Task: estimate the PBEsol+DMFT result for ordered Zr0.2Ti0.8Fe (#123).
Answer: largest screened d-shell local moment in the paramagnetic phase 0.188 Bohr magnetons, highest instantaneous on-site magnetic moment of the d electrons 1.676 Bohr magnetons and quasiparticle mass enhancement factor m*/mb 1.332

Task: estimate the hybrid DFT (HSE06) result for the (11-20) surface of La2Pd2SiAs (#187) (10.7 Å film).
Answer: density of electronic states g(E) within roughly 0.2 eV on either side of the Fermi level 0.519 states/eV per atom

Task: estimate the DFT (r2SCAN) result for a neutral Mo vacancy (V_Mo) in MoRu4Al3 (#123) (32-atom cell).
Answer: average outward breathing displacement of the defect's nearest neighbours 0.000 Å and largest host-atom relaxation distance 0.040 Å

Task: estimate the DFT (PBEsol) result for RbCrF6 (#148).
Answer: a-axis lattice constant 7.540 Å, cell length c 7.489 Å, crystallographic density Dx 3.397 g/cm³, average nearest-neighbour interatomic distance 1.919 Å and minimum distance between any two atoms 1.772 Å

Task: estimate the DFT (PBEsol) result for a substitutional Ni impurity at the Mn site (Ni_Mn) in L21 MnFe2Al (1 in 8) (remark: not the ground state).
Answer: energy of substitution 0.72 eV

Q: What does DFT (PBEsol) give for Ti2Nb2GaC3 (#194)?
A: The bulk modulus B0 is 206 GPa.

Q: What does r²SCAN+D3(BJ) give for a substitutional Hg impurity at the Ag site (Hg_Ag) in AgNCO (#11) (1 in 8)?
A: The calculated widest band gap in the vicinity of the Fermi level is 2.346 eV and the calculated E_gap (HOMO-LUMO) is 0.441 eV.

Q: What does EV93 give for Ag2CuAl2 (#166)?
A: The calculated VBM–CBM gap is 0.00 eV.

Q: What does optB88-vdW give for the (11-20) surface of lutetium(III) telluride (#148) (14.6 Å film)?
A: The calculated VBM–CBM gap is 1.11 eV.

Task: estimate the DFT (LDA) result for TiNb2Ru3 (#123) (remark: doubtful: it includes the strain energy of another functional's geometry).
Answer: E_f -0.33 eV per atom

Task: estimate the DFT (r2SCAN) result for the (100) surface of Fe2CoPdNi2 (C2/m) (15.1 Å film).
Answer: total magnetic moment per atom 1.62 μB/atom

Task: estimate the hybrid DFT (HSE06) result for the (101) surface of Sc3GeN (#127) (3.5 Å film) (remark: doubtful: this k-mesh is coarse for a metal).
Answer: conduction band minimum below the vacuum level 2.46 eV

Q: What does MACE-MPA-0 (machine-learned potential) give for a substitutional Ge impurity at the N site (Ge_N) (next to 3 Zr) in Zr3Si3N8 (#146) (1 in 16)?
A: The energy of substitution is 4.70 eV.

Q: What does PBEsol+D3(BJ) give for the (110) surface of BiO2 (C2/c) (15.4 Å film) (remark: doubtful: it includes the strain energy of another functional's geometry)?
A: The γ_surf is 1.26 J m-2.

Task: estimate the r²SCAN+rVV10 result for NbMo3S3Se5 (#8).
Answer: density of electronic states g(E) within roughly 0.4 eV on either side of the Fermi level 0.316 states/eV per atom

Task: estimate the hybrid DFT (HSE06) result for neutral Sb on the Mg site (Sb_Mg) (site 1 of 3) in Ba2Mg4Sn3Sb (#115) (40-atom cell) (remark: doubtful).
Answer: density of electronic states g(E) within roughly 0.4 eV on either side of the Fermi level 0.155 states/eV per atom